At the r2SCAN+rVV10 level, Sr2ZnInN (P21/m) shows a n(Zn 3d) per atom summed over filled states of 9.9, a zinc 3d band centre (filled states only, Fermi level at zero) of -7.32 eV, a n(In 5s) per atom summed over filled states of 1.7, an indium 5s band centre (filled states only, Fermi level at zero) of -5.13 eV, a n(In 5p) per atom summed over filled states of 2.9 and an indium 5p band centre (filled states only, Fermi level at zero) of -1.32 eV.